{"compound": "the gas-phase dissociative electron attachment e⁻ + MoO(acac) → MoO⁻ + acac", "system": "acac: acetylacetonato", "method": "B2GP-PLYP-D3(BJ)//ωB97X-D3(BJ)", "remark": "not checked against measurements; a ground state's spin is unsure", "thermochemical threshold energy at 0 K [eV]": 4.29}
{"compound": "zinc-blende Si₀.₅Ge₀.₅", "space_group": "F4̄3m, #216", "system": "defect pair of a silicon vacancy and boron on the silicon site (V_Si–B_Si), an ordered alloy, charge 0, spin 1/2, about Cs symmetry, nucleus: Ge with 4 Si at 2.40 to 2.41 Å, 4.0 Å from the atom with the most spin, mean of 2 alike", "method": "DD-PBE0 on HSE06 geometries", "remark": "the isotropic part lacks core polarization", "isotropic ⁷³Ge hyperfine coupling a [MHz]": -8.75, "axial ⁷³Ge hyperfine coupling b (A∥ = a + 2b) [MHz]": -2.01}
{"compound": "splitting of surface-bound CH₃NCH₂ into surface-bound CH₃NCH and one hydrogen adatom on the nickel/silicon-terminated (010) face of NiSi (b the shortest axis, c the longest)", "method": "optB88-vdW//rev-vdW-DF2", "remark": "the same calculation in rev-vdW-DF2 missed its lab check", "activation barrier from the adsorbed reactant [eV]": 0.97, "energy of the transition state relative to the gas-phase reactant [eV]": -1.45}
{"compound": "dried amorphous SiO2, with strained, exposed Si and 1.4 free OH per nm²", "system": "reaction B2H6 → B2H5* + H* (in which further bonds part too, opening one of the surface's Si-O bonds), 1.45 nm² cell", "method": "optB88-vdW//r2SCAN+rVV10", "remark": "r2SCAN+rVV10 missed its lab check on barriers; one patch of a glass that a learned potential made; the slab has a lower form", "activation barrier (from the adsorbed state) [eV]": 0.64, "transition-state energy (relative to the separated reactants) [eV]": 0.12}
{"compound": "hydrogen-occupied oxygen vacancy (one H) in a-In-Ga-Zn-O, metal atomic ratio In:Ga:Zn = 2:3:1", "system": "mean over sites, Fermi level at the conduction band minimum, against ½O₂ and ½H₂", "method": "HSE06 (relaxed in HSE06)", "remark": "a learned potential made the glass; not checked against measurements; some of its traps are shallow in r2SCAN, and may ionise in a larger cell", "formation energy (charge -1) [eV]": 4.41}
{"compound": "reaction Al(iPr-amd)(C2H5)2* → Al(C2H5)2* + iPr-amd* on Al-terminated θ-CuAl2(001)", "system": "iPr-amd: N,N'-diisopropylacetamidinate", "method": "RPBE//rev-vdW-DF2", "remark": "this method puts whole depositions too far uphill", "reaction energy (each species adsorbed separately) [eV]": -0.96}
{"compound": "ordered Hf₀.₅Zr₀.₅O₂", "space_group": "Pc, #7", "system": "defect pair of an oxygen interstitial and an oxygen interstitial (Oᵢ–Oᵢ), polar orthorhombic phase, Hf and Zr in alternate (001) planes, charge +1, spin 1/2, about C1 symmetry, nucleus: O with 2 Zr at 2.07 to 2.18 Å and 1 Hf at 2.08 Å, 2.64 Å from the atom with the most spin", "method": "r2SCAN on HSE06 geometries", "remark": "this charge is never the stable one", "quadrupole coupling eQVzz/h of ¹⁷O [MHz]": 2.04, "net spin on the atom (in its Voronoi cell) [electrons]": 0.022}
{"compound": "pristine α-Al₂O₃(11̄02)", "system": "etch step HF(g) → F (on 1 Al) + H (on 1 O) (HF splitting its H-F bond, starting over Al and O), simulation box with 1.22 nm² in-plane area", "method": "r2SCAN+rVV10", "remark": "not checked against measurements; no saddle was found", "activation barrier (from the start of the path) [eV]": 0.00}